Computed values

When chalcostibite CuSbS2 is calculated with PBEsol, the directionally averaged hole effective mass (harmonic mean) is 2.348 m₀.